{"formula": "monoclinic HfO2", "sg": "#14", "case": "point defect F_{O}, threefold O site, charge +1", "xc": "hybrid DFT (HSE06)", "nearest-neighbor F–Hf distance [Å]": 2.14, "spring constant for stretching between fluorine and the closest hafnium atom [eV/Å²]": 3.7, "F–Hf distance to the 2nd nearest Hf atom [Å]": 2.17, "radial F–Hf force constant kr (2nd closest neighbouring Hf atom) [eV/Å²]": 2.2, "F–Hf distance (3rd nearest Hf atom) [Å]": 2.27, "k_stretch(F–Hf) for the 3rd nearest Hf [eV/Å²]": 0.9}